| Formula | Symmetry | System | Functional | Remark | Result |
|---|---|---|---|---|---|
| one magnesium atom on an unsupported, defect-free monolayer of 1H-NbS2 | - | at the transition state for passing through | rev-vdW-DF2 | - | deformation energy of the sheet 4.95 eV |
| HfZrO4 (HZO) | Pc, monoclinic | oxygen-site vacancy, an ordered alloy, in its lowest form at each charge | DD-r2SCAN | not checked against measurements | minimum principal component of the elastic dipole tensor for q = 0 (positive = expansive) -4.6 eV; median of the three elastic dipole tensor eigenvalues for the defect with charge 0 (positive when the crystal tends to expand) -2.5 eV; elastic dipole tensor, max. principal value (q = 0, > 0 for expansion) -0.5 eV |
| amorphous indium gallium zinc oxide with an atomic ratio of In:Ga:Zn = 2:1:1 | - | O atom (bonded to 2 In, 1 Ga and 1 Zn at 1.85 to 2.41 Å), defect-free, quenched sample 3 | r2SCAN | such values missed their lab check; a learned potential made the glass | C_Q(¹⁷O) -2.99 MHz; EFG asymmetry parameter η 0.68 |
| TiF2 adsorbed on N/Ti-terminated TiN(100) | - | - | rev-vdW-DF2 | - | shortest Ti–N bond length between adsorbate and surface 1.86 Å; d_min(Ti_ads-Ti_surf) 2.92 Å; shortest F–Ti bond length between adsorbate and surface 2.23 Å; intramolecular Ti–F bond length of the adsorbed species 1.90 Å |
| amorphous Si3N4 with 4.3 NH2 and 4.3 NH per nm², carrying the product of Mo(C6H6)2 → Mo(C6H6)* + C6H6 | - | reaction Mo(C6H6)* + H2 → Mo(H2)* + C6H6 (with the co-reactant's H-H bond parted), 1.16 nm² cell, gas at 10 Pa | transition-state theory on optB88-vdW//r2SCAN+rVV10 | not checked against measurements; a higher saddle may lie on the way; a lower path may exist; a structure isn't fully relaxed; includes a rearrangement of the surface; its edge-sharing tetrahedra may be unusually reactive; its electronic state is in doubt; one patch of a glass that a learned potential made; the adsorbed molecule has a nearly broken bond; the precursor's own reaction is doubtful; the products lie above the transition state; the saddle may be that of another motion; the slab has a lower form; with estimated vibrations | log k (base 10, k in s⁻¹) for the surface reaction from the adsorbed state at 250 °C -6.7 |
| Ge (Fd-3m) with Ga on 1.85% of the Ge sites (8.1×10²⁰ cm⁻³) | - | periodic array of neutral dopants, at the undoped r2SCAN lattice, no spin-orbit coupling, conduction band edge taken at L | HSE06 on r2SCAN geometries | not checked against measurements; the band edge that is followed isn't the host's outermost in this method | calculated host E_g without dopants 0.752 eV |
| CHCHCH on Si-terminated C54-TiSi2(111) | - | - | rev-vdW-DF2 | - | net Bader charge of the adsorbate -1.86 e; work function shift on adsorption at 1 adsorbate per 1.36 nm² -0.18 eV; wavenumber of the stiffest harmonic adsorbate mode 3040 1/cm |
| bare Co(0001) | - | Cl atom (bonded to 3 Co of the surface) of the adsorbed product of the step HfCl4 → HfCl3* + Cl*, coverage 1.19 per nm² | RPBE ΔSCF on r2SCAN+rVV10 geometries | not checked against measurements; the product may have lower forms | Cl 2p3/2 BE shift (after adding the work function of the surface without adsorbates, reference: Cl attached to Hf in HfCl4 vapor) -2.58 eV |
| Cu (copper) | Fm-3m, cubic | adsorbed atomic H on the (111) surface, unreconstructed, with the B step (close-packed, with a triangular microfacet), on the vicinal (332) surface with terraces 11.7 Å wide, one H per 7.6 Å of step, with H at the step, in an fcc hollow, bonded to 2 Cu of the step's edge and 1 Cu of the terrace | PBEsol | not checked against measurements; sensitive to the k-mesh | E − E(most stable terrace site) -0.08 eV |
| zinc-blende GeSi | F-43m | Ta on Si's site, ordered model, charge +1, Ta relaxed off the site, like an interstitial beside a vacancy | r2SCAN + T-matrix | not checked against measurements; the real, disordered material conducts heat much less well | phonon-scattering resonance frequency f_res 1.9 THz |
| aqueous half-reaction [SnCl(OH)3(H2O)2] + 2 H⁺ + 2 e⁻ ⇌ [SnCl(OH)(H2O)2] + 2 H2O | - | - | r2SCAN-D4/SMD//B3LYP-D4 with no outer waters | the same calculation in ωB97M-V/SMD missed its lab check; the method's mean absolute error on like measurements is 0.26 V | E° vs SHE 0.23 V |
| bixbyite indium sesquioxide | - | pair made of a hydrogen interstitial defect and a native oxygen interstitial, charge -1, C3 symmetry, local vibrational mode: the highest of 5, mainly a stretch of O-H | r2SCAN | - | anharmonic fundamental wavenumber without mode coupling 3530 1/cm; ν_anh(0→2) 6891 1/cm; anharmonic fundamental wavenumber with deuterium substituted for hydrogen 2601 1/cm; frequency ratio r = ω_H/ω_D including anharmonicity 1.357; anharmonic frequency shift relative to the harmonic value -4.4 % |